| Formula | Symmetry | Theory | Maximum atomic magnetic moment μ_max [μ_B] | μ0M [T] | Energy of the lowest non-ferromagnetic order relative to the ferromagnetic state [meV per magnetic atom] |
|---|---|---|---|---|---|
| gallium chromium vanadium oxide GaCrV2O6 | P1 | r2SCAN+U | 2.41 | 0.00 | -14.4 |